First-principles data

[LDA] Ba4MgSe5 [R-3m, no. 166]: calculated smallest direct gap = 2.217 eV
[HSE12s+SOC] O2SW [Cmmm, no. 65]: calculated band gap = 0.00 eV